DFT results

harmonic transition-state theory on optB88-vdW//rev-vdW-DF2 gives the reaction CH3CH(CH3)NCHCNCH(CH3)CH3* → CH3CH(CH3)NCCHNC(CH3)CH3* + H* on Co/Si-terminated CoSi(100) (remark: the same calculation in rev-vdW-DF2 missed its lab check on barriers) a log10 k<sub>f</sub>(200 °C) in s⁻¹ of 3.6, a log10 k<sub>f</sub>(300 °C) in s⁻¹ of 5.1, a log10 k<sub>f</sub>(400 °C) in s⁻¹ of 6.2 and a common logarithm of the rate constant of the back reaction in s⁻¹ per site, at 300 °C and unit coverages of 9.3. harmonic transition-state theory on r2SCAN+rVV10//rev-vdW-DF2 gives the reaction Ti(CH3CH(CH3)OH)(CH3CH(CH3)O)(NH)* → Ti(CH3CH(CH3)O)(NH)* + CH3CH(CH3)OH* on N/Ti-terminated TiN(100) (remark: the same calculation in rev-vdW-DF2 missed its lab check on barriers) a log10 k<sub>f</sub>(200 °C) in s⁻¹ of 9.6, a log10 k<sub>f</sub>(300 °C) in s⁻¹ of 10.1 and a log10 k<sub>f</sub>(400 °C) in s⁻¹ of 10.4. harmonic transition-state theory on RPBE//rev-vdW-DF2 predicts that the reaction SiCl2* → SiCl* + Cl* on W(110) (remark: further bonds break past the saddle) has a log10 k<sub>f</sub>(200 °C) in s⁻¹ of 12.0, a log10 k<sub>f</sub>(300 °C) in s⁻¹ of 12.1, a log10 k<sub>f</sub>(400 °C) in s⁻¹ of 12.2, a common logarithm of the rate constant of the back reaction in s⁻¹ per site, at 300 °C and unit coverages of -0.3 and a log10 of the reaction probability per incident gas molecule at 300 °C of 0.0. harmonic transition-state theory on RPBE//rev-vdW-DF2 gives the reaction Al(N(CH3)2)2(Cp)* → Al(N(CH3)2)2* + (Cp)* on Al-terminated RuAl(100) a log10 k<sub>f</sub>(200 °C) in s⁻¹ of 11.2, a log10 k<sub>f</sub>(300 °C) in s⁻¹ of 11.8, a log10 k<sub>f</sub>(400 °C) in s⁻¹ of 12.2, a common logarithm of the rate constant of the back reaction in s⁻¹ per site, at 300 °C and unit coverages of 7.3 and a log10 of the reaction probability per incident gas molecule at 300 °C of -1.0. harmonic transition-state theory on rev-vdW-DF2 gives the surface reaction Si<sub>3</sub>H<sub>8</sub>* + F* → SiH<sub>3</sub>SiH<sub>2</sub>SiH<sub>2</sub>* + HF* on the Si-terminated TaSi<sub>2</sub>(10-12) surface (remark: this method missed its lab check on barriers; a lower path, on which other bonds change too, may exist; only an estimate, as no saddle converged) a log10 of the forward rate constant in site⁻¹ s⁻¹ at 200 °C and unit coverages of -5.2, a log10 of the forward rate constant in site⁻¹ s⁻¹ at 300 °C and unit coverages of -1.9, a log10 of the forward rate constant in site⁻¹ s⁻¹ at 400 °C and unit coverages of 0.4 and a common logarithm of the rate constant of the back reaction in s⁻¹ per site, at 300 °C and unit coverages of 0.8. harmonic transition-state theory on optB88-vdW//rev-vdW-DF2 predicts that the reaction CH3C(CH)CHC(CH3)CH2O* → CH3C(C)CHC(CH3)CH2O* + H* on Ru(0001) (remark: the same calculation in rev-vdW-DF2 missed its lab check on barriers) has a log10 k<sub>f</sub>(200 °C) in s⁻¹ of 11.4, a log10 k<sub>f</sub>(300 °C) in s⁻¹ of 11.7, a log10 k<sub>f</sub>(400 °C) in s⁻¹ of 12.0 and a common logarithm of the rate constant of the back reaction in s⁻¹ per site, at 300 °C and unit coverages of 7.8. harmonic transition-state theory on r2SCAN+rVV10//rev-vdW-DF2 gives the reaction CHCHCHCHC* → CCHCHCHC* + H* on Co(0001) (remark: the same calculation in rev-vdW-DF2 missed its lab check on barriers) a log10 k<sub>f</sub>(200 °C) in s⁻¹ of 9.8, a log10 k<sub>f</sub>(300 °C) in s⁻¹ of 10.4, a log10 k<sub>f</sub>(400 °C) in s⁻¹ of 10.9 and a common logarithm of the rate constant of the back reaction in s⁻¹ per site, at 300 °C and unit coverages of 6.8. harmonic transition-state theory on rev-vdW-DF2 predicts that the Langmuir–Hinshelwood step Al(CH<sub>3</sub>)<sub>3</sub>Cl* + MoCl<sub>3</sub>* → Al(CH<sub>3</sub>)<sub>2</sub>Cl* + Mo(CH<sub>3</sub>)Cl<sub>3</sub>* on Mo(111) (remark: this method missed its lab check on barriers; the barrier may be far too high, as the path may not begin at the reactant's lowest pose; only an estimate, as no saddle converged) has a log10 of the forward rate constant in site⁻¹ s⁻¹ at 200 °C and unit coverages of -13.0, a log10 of the forward rate constant in site⁻¹ s⁻¹ at 300 °C and unit coverages of -8.5, a log10 of the forward rate constant in site⁻¹ s⁻¹ at 400 °C and unit coverages of -5.3 and a common logarithm of the rate constant of the back reaction in s⁻¹ per site, at 300 °C and unit coverages of -15.9. harmonic transition-state theory on r2SCAN+rVV10//rev-vdW-DF2 predicts that decomposition of adsorbed CCO to adsorbed CO and adsorbed atomic carbon on the Ir(211) surface (remark: the same calculation in rev-vdW-DF2 missed its lab check on barriers) has a log10 k<sub>f</sub>(200 °C) in s⁻¹ of 9.9, a log10 k<sub>f</sub>(300 °C) in s⁻¹ of 10.5, a log10 k<sub>f</sub>(400 °C) in s⁻¹ of 10.9 and a common logarithm of the rate constant of the back reaction in s⁻¹ per site, at 300 °C and unit coverages of -0.8. harmonic transition-state theory on r2SCAN+rVV10//rev-vdW-DF2 gives cyclo[C(CH)CCCHCH]* → CHC(C)CHCHC* on Si-terminated NiSi<sub>2</sub>(111) (remark: the same calculation in rev-vdW-DF2 missed its lab check on barriers; the saddle has no imaginary mode on a rigid slab) a log10 k<sub>f</sub>(200 °C) in s⁻¹ of -6.7, a log10 k<sub>f</sub>(300 °C) in s⁻¹ of -3.2 and a log10 k<sub>f</sub>(400 °C) in s⁻¹ of -0.7. harmonic transition-state theory on rev-vdW-DF2 predicts that the AlCl2* + CuCl* → AlCl3* + Cu* step on the (001) surface of θ-CuAl2 with Al termination (remark: this method missed its lab check on barriers) has a log10 of the forward rate constant in site⁻¹ s⁻¹ at 200 °C and unit coverages of 8.8, a log10 of the forward rate constant in site⁻¹ s⁻¹ at 300 °C and unit coverages of 9.5 and a log10 of the forward rate constant in site⁻¹ s⁻¹ at 400 °C and unit coverages of 10.0. harmonic transition-state theory on optB88-vdW//rev-vdW-DF2 gives the decomposition of adsorbed cyclic CH(SiI<sub>3</sub>)CHCHCHCH to adsorbed cyclopentadienyl and adsorbed SiI<sub>3</sub> on the silicon-terminated (011) surface of IrSi (axes ordered b < a < c) (remark: the same calculation in rev-vdW-DF2 missed its lab check on barriers) a log10 k<sub>f</sub>(200 °C) in s⁻¹ of 5.3, a log10 k<sub>f</sub>(300 °C) in s⁻¹ of 7.0, a log10 k<sub>f</sub>(400 °C) in s⁻¹ of 8.1, a common logarithm of the rate constant of the back reaction in s⁻¹ per site, at 300 °C and unit coverages of -2.9 and a log10 of the reaction probability per incident gas molecule at 300 °C of 0.0. harmonic transition-state theory on rev-vdW-DF2 predicts that the reaction Al(CH3)* + H* → Al* + CH4* on Al-terminated Al3Ta(110) (remark: this method missed its lab check on barriers; a lower minimum lies just before the saddle) has a log10 of the forward rate constant in site⁻¹ s⁻¹ at 200 °C and unit coverages of -2.0, a log10 of the forward rate constant in site⁻¹ s⁻¹ at 300 °C and unit coverages of 0.5 and a log10 of the forward rate constant in site⁻¹ s⁻¹ at 400 °C and unit coverages of 2.3. harmonic transition-state theory on rev-vdW-DF2 gives *CH<sub>3</sub>CO → *CH<sub>2</sub>CO + *H on CoSi<sub>2</sub>(111) (Si-terminated) (remark: this method missed its lab check on barriers) a log10 k<sub>f</sub>(200 °C) in s⁻¹ of 0.6, a log10 k<sub>f</sub>(300 °C) in s⁻¹ of 2.7, a log10 k<sub>f</sub>(400 °C) in s⁻¹ of 4.2 and a common logarithm of the rate constant of the back reaction in s⁻¹ per site, at 300 °C and unit coverages of 3.7. harmonic transition-state theory on optB88-vdW//rev-vdW-DF2 predicts that the dissociation of adsorbed CH<sub>3</sub>CHCHC into adsorbed CH<sub>3</sub>CCHC and H on the Al/Ir-terminated IrAl(110) surface (remark: the same calculation in rev-vdW-DF2 missed its lab check on barriers) has a log10 k<sub>f</sub>(200 °C) in s⁻¹ of 3.9, a log10 k<sub>f</sub>(300 °C) in s⁻¹ of 5.6, a log10 k<sub>f</sub>(400 °C) in s⁻¹ of 6.8 and a common logarithm of the rate constant of the back reaction in s⁻¹ per site, at 300 °C and unit coverages of 4.0. harmonic transition-state theory on r2SCAN+rVV10//rev-vdW-DF2 predicts that the reaction MoO(OH)* → MoO* + OH* on Mo/Si-terminated tetragonal MoSi2(110) (remark: the same calculation in rev-vdW-DF2 missed its lab check on barriers) has a log10 k<sub>f</sub>(200 °C) in s⁻¹ of -7.3, a log10 k<sub>f</sub>(300 °C) in s⁻¹ of -3.8, a log10 k<sub>f</sub>(400 °C) in s⁻¹ of -1.3 and a common logarithm of the rate constant of the back reaction in s⁻¹ per site, at 300 °C and unit coverages of 7.7.